Calculated properties

- TaFeO<sub>4</sub> in P2<sub>1</sub>/c: r2SCAN+U B<sub>0</sub> 219 GPa
- MgCu<sub>5</sub>Ge<sub>2</sub>O<sub>8</sub> in C2/m, temperature: 300: Boltzmann equation in r2SCAN mean relative phonon linewidth at room temperature (r2SCAN) 1.2 %, off-diagonal share of the lattice thermal conductivity at room temperature from r2SCAN Boltzmann transport 2.00 %
- Al<sub>2</sub>CsI<sub>6</sub>F in Pa-3: r2SCAN meta-GGA calculated minimum direct band gap 4.31 eV
- AgPt<sub>2</sub>Ra<sub>2</sub> in Immm: DFT (PBEsol) ΔH<sub>f</sub> -0.47 eV/atom